Sr2Pt4Ga3Sb (space group P-4m2), neutral Sb-on-Ga antisite (5-fold site), 30-atom cell
functional: HSE12s
density of states N(E) averaged over approximately EF ± 0.4 eV: 0.327 states/eV per atom

monoclinic La6In2Au10Ag3Ga9 (space group C2), small pair separation
functional: SCAN+rVV10
density of states N(E) averaged over approximately EF ± 0.4 eV: 0.466 states/eV per atom

hexagonal LaIr2Al3 (space group P6/mmm), Sr_La, substitution level 1/6
functional: HSE06
density of states N(E) averaged over approximately EF ± 0.4 eV: 0.360 states/eV per atom

GdVO3 (space group Pnma)
functional: r2SCAN
remark: not the ground state
density of states N(E) averaged over approximately EF ± 0.4 eV: 0.379 states/eV per atom
electron spin polarization in an energy window around EF: 99.92 %
maximum local spin moment: 6.776 Bohr magnetons

Pt5GaAs (space group P4/mmm)
functional: BEEF-vdW
density of states N(E) averaged over approximately EF ± 0.4 eV: 0.232 states/eV per atom

Nb8Al (space group Fmmm)
functional: r2SCAN
density of states N(E) averaged over approximately EF ± 0.4 eV: 1.004 states/eV per atom

tetragonal PtAgCu2 (space group P4/mmm), Pd_Ag, substitution level 1/8
functional: r2SCAN+rVV10
density of states N(E) averaged over approximately EF ± 0.4 eV: 0.393 states/eV per atom

BaMg2 (space group P63/mmc)
functional: r2SCAN
density of states N(E) averaged over approximately EF ± 0.4 eV: 0.768 states/eV per atom

six-layer hexagonal BaRuO3
functional: PBEsol
density of states N(E) averaged over approximately EF ± 0.4 eV: 0.650 states/eV per atom

Cu8Li3Zn3 (space group C2/m)
functional: SG4
density of states N(E) averaged over approximately EF ± 0.4 eV: 0.283 states/eV per atom

hexagonal LaPtCu4 (space group P-6m2), Co_Pt, substitution level 1/6
functional: PBEsol
density of states N(E) averaged over approximately EF ± 0.4 eV: 0.480 states/eV per atom

tetragonal WMoGe2Si2 (space group P4/mmm)
functional: LDA
density of states N(E) averaged over approximately EF ± 0.4 eV: 0.200 states/eV per atom

B2 VRu, Pb_V, substitution level 1/16
functional: HSE06
density of states N(E) averaged over approximately EF ± 0.4 eV: 0.872 states/eV per atom

monoclinic HfSi2 (space group C2/c)
functional: MS0
density of states N(E) averaged over approximately EF ± 0.4 eV: 0.245 states/eV per atom

HfTiSi (space group Pnma)
functional: optB88-vdW
density of states N(E) averaged over approximately EF ± 0.4 eV: 0.944 states/eV per atom

tetragonal Ta2MoAlN2 (space group P4/nmm), Zn_Al, substitution level 1/8
functional: HISS
density of states N(E) averaged over approximately EF ± 0.4 eV: 0.210 states/eV per atom

tetragonal FeNiZn2 (space group P4mm)
functional: PBEsol
density of states N(E) averaged over approximately EF ± 0.4 eV: 0.558 states/eV per atom
electron spin polarization in an energy window around EF: -15.76 %
maximum local spin moment: 2.354 Bohr magnetons

tetragonal Zr4CuP (space group P4/mcc), neutral V_Cu, 24-atom host supercell
functional: HSE06
density of states N(E) averaged over approximately EF ± 0.4 eV: 0.668 states/eV per atom

triclinic Hf3V2Se10 (space group P-1)
functional: vdW-DF-C09
density of states N(E) averaged over approximately EF ± 0.4 eV: 0.505 states/eV per atom
electron spin polarization in an energy window around EF: 72.38 %
maximum local spin moment: 1.328 Bohr magnetons

Nb3VTe8, freestanding sheet
functional: r2SCAN+rVV10
remark: not the ground state
density of states N(E) averaged over approximately EF ± 0.4 eV: 0.416 states/eV per atom
electron spin polarization in an energy window around EF: 12.35 %
maximum local spin moment: 2.028 Bohr magnetons

ZrSe (space group P63/mmc)
functional: HISS+SOC
density of states N(E) averaged over approximately EF ± 0.4 eV: 0.262 states/eV per atom

tetragonal La2ZrRh4Sb3 (space group P-4m2)
functional: r2SCAN
density of states N(E) averaged over approximately EF ± 0.4 eV: 0.693 states/eV per atom

rhombohedral Hf3Ti5N8 (space group R-3m), Zr_Hf (site 1 of 2), Zr doping level: 16.7%
functional: PBEsol
density of states N(E) averaged over approximately EF ± 0.4 eV: 0.374 states/eV per atom

cubic Zr6PdIn (space group Pm-3), neutral V_Pd, 32-atom host supercell
functional: PBEsol
density of states N(E) averaged over approximately EF ± 0.4 eV: 1.064 states/eV per atom

PbFCl-type CeOCl (space group P4/nmm), neutral Li_i, 24-atom host supercell
functional: PBEsol
density of states N(E) averaged over approximately EF ± 0.4 eV: 2.078 states/eV per atom
electron spin polarization in an energy window around EF: 87.21 %
net μ_spin per cell: 8.879 Bohr magnetons
maximum local spin moment: 1.020 Bohr magnetons

monoclinic Sr3Pt7Au2 (space group C2/m)
functional: HISS
density of states N(E) averaged over approximately EF ± 0.4 eV: 0.393 states/eV per atom

cubic MnPdCu4 (space group F-43m), neutral V_Cu, 24-atom host supercell
functional: r2SCAN
density of states N(E) averaged over approximately EF ± 0.4 eV: 0.394 states/eV per atom
electron spin polarization in an energy window around EF: -14.90 %
net μ_spin per cell: 17.8 Bohr magnetons
maximum local spin moment: 4.332 Bohr magnetons

rhombohedral PtCoO2 (space group R-3m)
functional: PBEsol
remark: doubtful
density of states N(E) averaged over approximately EF ± 0.4 eV: 0.268 states/eV per atom

orthorhombic Ag14GaSn (space group Amm2)
functional: HSE06
density of states N(E) averaged over approximately EF ± 0.4 eV: 0.240 states/eV per atom

L12 Fe3Ge, Zn_Ge, Zn doping level: 25%
functional: HSEsol
density of states N(E) averaged over approximately EF ± 0.4 eV: 0.396 states/eV per atom
electron spin polarization in an energy window around EF: -33.60 %
net μ_spin per cell: 32.51 Bohr magnetons
maximum local spin moment: 2.902 Bohr magnetons

triclinic TiNb2V3N6 (space group P1)
functional: HSE06
density of states N(E) averaged over approximately EF ± 0.4 eV: 0.351 states/eV per atom

hexagonal HfV6P4 (space group P-6m2), neutral Vac_P (9-fold site), 33-atom host supercell
functional: PBEsol
density of states N(E) averaged over approximately EF ± 0.4 eV: 0.836 states/eV per atom